Computed values

Q: What does r²SCAN + spin-orbit coupling give for positive charge carriers (holes) in tetragonal TaNdNaKO₅ [P4/nmm]?
A: The Seebeck coefficient at room temperature and a carrier concentration of 1e+18 cm⁻³ is 604 μV K⁻¹, the Seebeck coefficient at room temperature and a carrier concentration of 1e+19 cm⁻³ is 406 μV K⁻¹, the Seebeck coefficient at room temperature and a carrier concentration of 1e+20 cm⁻³ is 209 μV K⁻¹ and the Seebeck coefficient at room temperature and a carrier concentration of 1e+21 cm⁻³ is 53 μV K⁻¹.

Task: estimate the r2SCAN result for orthorhombic ScHoO₃ [Pnma] (at a temperature of 300 K).
Answer: median mean free path (MFP) of heat-conducting phonons 15 nm, median group speed of heat-conducting phonon modes 2.9 km/s and median lifetime of heat-carrying phonons 4.8 ps

Q: What does r2SCAN give for bazirite (ZrBaSi₃O₉)?
A: The largest thickness-shear coupling k² is 0.7 %, the maximum effective transverse piezoelectric coefficient e31,f is 0.24 C/m² and the largest energy harvesting figure of merit e31,f²/ε is 0.71 GPa.

Q: What does r²SCAN+rVV10 and r²SCAN give for Sr5CaSe6 [C2/m]?
A: The hole Fröhlich coupling constant is 2.10, the polaron binding energy Ep (holes) is 57 meV, the hole effective mass including the polaron correction is 1.2 m_0 and the mean energy of the longitudinal polar phonons is 27 meV.

Q: What does r2SCAN give for CaNb4O11 [P6322] (at 300 K)?
A: The third- to second-order force ratio F3/F2 in percent at classical thermal displacements is 13, the four-phonon share of heat-carrying phonon scattering in per cent is 17 and the coherences' conductivity κC as a percentage of total lattice thermal conductivity is 53.

Task: estimate the r²SCAN+rVV10 result for orthorhombic In₂Sr₃P₄ [Pnnm] (remark: without LO-TO splitting).
Answer: highest Γ-point phonon frequency 324 cm-1

Task: estimate the r²SCAN + spin-orbit coupling result for electrons in half-Heusler TiRhSb [F-43m] (remark: The undoped crystal's own electrons and holes change the coefficient by 10 μV/K or more up to 10¹⁹ per cm³ at 900 K, and the second set's often at heavier doping and lower temperature too. Those values hang on the gap, and on giving electrons and holes the same relaxation time).
Answer: maximum PF/τ at room temperature 11 ×10¹⁰ W/(m K² s), maximum PF/τ at 600 K 40 ×10¹⁰ W/(m K² s) and maximum PF/τ at 900 K 70 ×10¹⁰ W/(m K² s)

Task: estimate the PBEsol + spin-orbit coupling result for tetragonal Hf₂Si [I4/mcm].
Answer: Drude plasma energy 3.5 eV, rms Fermi velocity 0.44 ×10⁶ m/s, logarithmic moment ωln of the Eliashberg function 16 meV, Allen–Dynes root-mean-square phonon frequency ω2 20 meV, electron-phonon coupling constant λ times mean square phonon energy 100 meV² and median phonon energy weighted by α²F(ω)/ω 15 meV